Simulation summary

When C₁₆H₁₆N₂O₂ [P1̄] is calculated with r2SCAN+rVV10, the mean C Bader volume is 9.7 Å³, the mean H Bader volume is 5.9 Å³, the mean O Bader volume is 16.6 Å³ and the mean N Bader volume is 13.0 Å³.

When CeAc2NiO6 [C2/m] is calculated with r2SCAN+U, the mean Ce Bader volume is 14.8 Å³, the mean Ni Bader volume is 9.0 Å³, the mean Ac Bader volume is 21.6 Å³ and the mean O Bader volume is 13.5 Å³.

When Cl₆KNpSn [P3̄1c] is calculated with r2SCAN+U, the mean K Bader volume is 22.7 Å³, the mean Np Bader volume is 21.6 Å³, the mean Sn Bader volume is 22.6 Å³ and the mean Cl Bader volume is 37.3 Å³.

We ran DFT (r2SCAN) on Au₈CrGa₂ [C2/m] and found that its mean Cr Bader volume is 11.2 Å³, its mean Au Bader volume is 19.3 Å³ and its mean Ga Bader volume is 12.5 Å³.

We ran r2SCAN+rVV10 on S₂Sb₂Se [R3̄m] and found that its mean Sb Bader volume is 21.1 Å³, its mean Se Bader volume is 26.9 Å³ and its mean S Bader volume is 28.7 Å³.

We ran DFT (r2SCAN) on Rh₅SiSn [P4/mmm] and found that its mean Rh Bader volume is 16.1 Å³, its mean Sn Bader volume is 14.2 Å³ and its mean Si Bader volume is 9.4 Å³.

When CaN₂OW [P1] is calculated with DFT (r2SCAN), the mean Ca Bader volume is 11.7 Å³, the mean W Bader volume is 9.6 Å³, the mean O Bader volume is 12.4 Å³ and the mean N Bader volume is 13.4 Å³.

We ran r2SCAN+rVV10 on ordered W₀.₅Mo₀.₅Se₀.₅S₁.₅ [P6̄m2] and found that its mean W Bader volume is 12.8 Å³, its mean Mo Bader volume is 12.9 Å³, its mean Se Bader volume is 22.9 Å³ and its mean S Bader volume is 21.2 Å³.

When AcCrO₄Sr [I4mm] is calculated with r2SCAN+U, the mean Sr Bader volume is 16.1 Å³, the mean Cr Bader volume is 7.4 Å³, the mean Ac Bader volume is 20.7 Å³ and the mean O Bader volume is 13.2 Å³.

When La3Co7Pt2 [R-3m] is calculated with DFT (r2SCAN), the mean La Bader volume is 20.1 Å³, the mean Co Bader volume is 14.8 Å³ and the mean Pt Bader volume is 19.1 Å³.

We ran DFT (r2SCAN) on As₂GeZr₃ [Immm] and found that its mean Zr Bader volume is 14.6 Å³, its mean Ge Bader volume is 25.9 Å³ and its mean As Bader volume is 26.2 Å³.

We ran DFT (r2SCAN) on PdRhTa₂ [I4/mmm] and found that its mean Ta Bader volume is 14.2 Å³, its mean Rh Bader volume is 17.6 Å³ and its mean Pd Bader volume is 17.1 Å³.

When AgCoLa₅ [C2/c] is calculated with DFT (r2SCAN), the mean La Bader volume is 30.4 Å³, the mean Co Bader volume is 25.6 Å³ and the mean Ag Bader volume is 35.7 Å³.

We ran DFT (r2SCAN) on As₄Ni₃RhSr₂ [P4̄m2] and found that its mean Sr Bader volume is 16.9 Å³, its mean Ni Bader volume is 13.9 Å³, its mean Rh Bader volume is 19.1 Å³ and its mean As Bader volume is 20.3 Å³.

We ran r2SCAN+rVV10 on BaScTe₃ [Pnma] and found that its mean Ba Bader volume is 27.4 Å³, its mean Sc Bader volume is 11.8 Å³ and its mean Te Bader volume is 42.1 Å³.

When Tl4Cd3F10 [I4/mmm] is calculated with DFT (r2SCAN), the mean Tl Bader volume is 29.0 Å³, the mean Cd Bader volume is 13.4 Å³ and the mean F Bader volume is 14.7 Å³.

We ran DFT (r2SCAN) on BiHf₁₂In₃ [P4/mmm] and found that its mean Hf Bader volume is 19.9 Å³, its mean In Bader volume is 26.1 Å³ and its mean Bi Bader volume is 30.1 Å³.

When LaHfRh [P4/nmm] is calculated with DFT (r2SCAN), the mean La Bader volume is 26.1 Å³, the mean Hf Bader volume is 16.4 Å³ and the mean Rh Bader volume is 30.4 Å³.

When Fe₂Ge₄La₃Pd₂ [Immm] is calculated with DFT (r2SCAN), the mean La Bader volume is 21.9 Å³, the mean Fe Bader volume is 14.7 Å³, the mean Pd Bader volume is 23.4 Å³ and the mean Ge Bader volume is 22.0 Å³.

We ran DFT (r2SCAN) on SrTiNiP2 [I-4m2] and found that its mean Sr Bader volume is 18.9 Å³, its mean Ti Bader volume is 10.0 Å³, its mean Ni Bader volume is 14.3 Å³ and its mean P Bader volume is 25.3 Å³.

We ran DFT (r2SCAN) on ThMgPd2Ge2 [P-3m1] and found that its mean Th Bader volume is 23.1 Å³, its mean Mg Bader volume is 5.5 Å³, its mean Pd Bader volume is 21.9 Å³ and its mean Ge Bader volume is 20.5 Å³.

When MnMoTa₄ [P4/mmm] is calculated with DFT (r2SCAN), the mean Ta Bader volume is 16.5 Å³, the mean Mo Bader volume is 17.3 Å³ and the mean Mn Bader volume is 14.5 Å³.

We ran r2SCAN+rVV10 on Rb2InAcCl6 [P21/c] and found that its mean Rb Bader volume is 28.9 Å³, its mean In Bader volume is 31.2 Å³, its mean Ac Bader volume is 24.5 Å³ and its mean Cl Bader volume is 37.8 Å³.

We ran DFT (r2SCAN) on GaAl2N3 [Cm] and found that its mean Ga Bader volume is 9.0 Å³, its mean Al Bader volume is 3.8 Å³ and its mean N Bader volume is 15.9 Å³.